Q: What does rev-vdW-DF2 give for CH3CC* on Ru(10-11)?
A: The net QTAIM charge on the adsorbate is -0.64 e, the work function shift on adsorption at 1 adsorbate per 0.93 nm² is -0.42 eV and the ω_max of the adsorbate (harmonic) is 3020 cm-1.

Q: What does rev-vdW-DF2 give for CH3C(CH2)(CH3)N* on Mo(111)?
A: The net QTAIM charge on the adsorbate is -1.43 e, the work function shift on adsorption at 1 adsorbate per 1.2 nm² is -0.49 eV and the ω_max of the adsorbate (harmonic) is 3011 cm-1.

Q: What does r2SCAN+rVV10 give for iPrOH adsorbed on α-cristobalite SiO2(101) with 2.4 OSiMe3 and 2.4 OH per nm² (coverage 0.61 per nm², intact) (remark: one of several forms of this termination)?
A: The net atoms-in-molecules (Bader) charge on the adsorbate is 0.03 e and the vacuum-level change caused by the adsorbate is -0.10 eV.